Simulation summary

Task: estimate the DFT (r2SCAN) result for tetragonal K₂MnH₅ in P4/mmm, #123.
Answer: net moment 0.00 μB per atom

Task: estimate the r²SCAN+rVV10 result for monoclinic PtInF₆ in C2/m, #12.
Answer: net moment 0.12 μB per atom

Q: What does DFT (r2SCAN) give for monoclinic BaZn₂F₇ in P2₁/c, #14?
A: The net moment is 0.10 μB per atom.

Task: estimate the DFT (r2SCAN) result for rhombohedral Nb₃Mn₂Co₇ in R3̄m, #166.
Answer: net moment 1.24 μB per atom

Q: What does r²SCAN+rVV10 give for C26H36NiO4P2 in P-1?
A: The net moment is 0.03 μB per atom.

Task: estimate the DFT (r2SCAN) result for tetragonal ZrCo₂Ni₄ in I4/mmm, #139.
Answer: net moment 0.67 μB per atom

Task: estimate the r²SCAN+rVV10 result for triclinic C₃₀H₂₂Cl₂CuN₂O₁₂ in P1̄, #2.
Answer: net moment 0.01 μB per atom

Task: estimate the r²SCAN+rVV10 result for rhombohedral Cs₃Ce₃PuSe₈ in R3̄m, #166.
Answer: net moment 0.47 μB per atom

Task: estimate the r²SCAN+rVV10 result for monoclinic Tl₂U₂TiS₆ in C2/m, #12.
Answer: net moment 0.55 μB per atom

Task: estimate the r²SCAN+U+rVV10 result for trigonal CaMnSnBr₆ in P3̄1c, #163.
Answer: net moment 0.00 μB per atom

Q: What does r²SCAN+U give for monoclinic ferric titanate in C2/c, #15?
A: The net moment is 0.00 μB per atom.

Q: What does r²SCAN+rVV10 give for PbIrCl6 in P-1?
A: The net moment is 0.00 μB per atom.

Q: What does DFT (r2SCAN) give for cubic Co₇Zn in Fm3̄m, #225?
A: The net moment is 1.56 μB per atom.

Task: estimate the DFT (r2SCAN) result for tetragonal MnCoGe₄ in I4/m, #87.
Answer: net moment 0.15 μB per atom

Q: What does DFT (r2SCAN) give for La5Co2 in C2/c?
A: The net moment is 0.00 μB per atom.

Task: estimate the r²SCAN+U+rVV10 result for monoclinic (NH₄)₂Cu(PO₃F)₂·2H₂O in C2/m, #12.
Answer: net moment 0.00 μB per atom